CsIF6 (R-3), +2% biaxial strain in the (10-10) plane, other dimensions held by HISS → calculated bandgap energy 5.81 eV
Y2Cl2IBr3 (P1) by HSE06+D3 → calculated bandgap energy 4.67 eV
BaRhCoP2 (I-4m2) by DFT (PBEsol) → calculated bandgap energy 0.00 eV
orthorhombic perovskite BTO by RS-DDH → calculated bandgap energy 4.01 eV [measured: BaTiO3 (perovskite, P4mm): band gap 3.3 eV (approximate)]
MgCd3Zn2Se6 (magnesium cadmium zinc selenide) (P3m1), (11-20) biaxial strain, ε∥ = +2.4%, ε⊥ = 0 by SCAN → calculated bandgap energy 1.04 eV
Zn3SnS4 (zinc tin sulfide) (P4/mmm) by hybrid DFT (HSE06) → calculated bandgap energy 0.00 eV
LiCu6Ge (lithium copper germanide) (P-6m2) by r2SCAN+rVV10 → calculated bandgap energy 0.00 eV
Zn3STeSe (Cc) by N12-SX → calculated bandgap energy 2.44 eV
GaAl3As3Sb (P3m1) by DFT (PBEsol) (remark: doubtful: the gap is so narrow that the bands may be crossed or inverted) → calculated bandgap energy 0.12 eV
CsSrInBr6 (P312), on the lattice of CsSrInCl6 by hybrid DFT (HSE06) → calculated bandgap energy 4.19 eV
BaGa2H2 (barium gallium hydride) (P-3m1) by HSEsol → calculated bandgap energy 0.00 eV
B2 AuZn (Pm-3m) by hybrid DFT (HSE06) → calculated bandgap energy 0.00 eV [measured: band gap 0 eV (CsCl type, a metal, no gap)]
Hf6Ga2C (hafnium gallium carbide) (P4/mmm) by hybrid DFT (HSE06) → calculated bandgap energy 0.00 eV
Sr2HgO3 (strontium mercury oxide) (R-3m), using the Ba2HgO3 cell parameters by hybrid DFT (HSE06) → calculated bandgap energy 3.17 eV
CaZn7O8 (calcium zinc oxide) (P3m1) by GW (G₀W₀@HSE06) → calculated bandgap energy 3.40 eV
Si3CN4 (Pm) by r2SCAN+D3(BJ) → calculated bandgap energy 1.26 eV
B2PAs (P-4m2), sheared by +4.5% between the [100] and [001] axes by DFT (r2SCAN) → calculated bandgap energy 0.94 eV
Ca2Cu4Te3Se (Cm), pressure: 3 GPa by rev-vdW-DF2 → calculated bandgap energy 0.46 eV
BaSrGa2Al2 (P4mm) by HSE12 → calculated bandgap energy 0.00 eV
MgZnO2 (P-3m1), at 5 GPa by hybrid DFT (HSE06) → calculated bandgap energy 3.89 eV [measured: Mg0.5Zn0.5O (alloy): band gap 4.5 eV (film)]
HfPd6Zn (P4/mmm), +0.75% biaxial strain in the (001) plane by HISS → calculated bandgap energy 0.00 eV
AgRh2Si (silver rhodium silicide) (P4/mmm) by hybrid DFT (HSE06) → calculated bandgap energy 0.00 eV
InAl3P2As2 (Pmm2), on the lattice of GaAl3P2As2 by GW (G₀W₀@r2SCAN) → calculated bandgap energy 1.99 eV
TiPt5P (P4/mmm), on the lattice of ScPt5P by hybrid DFT (HSE06) → calculated bandgap energy 0.00 eV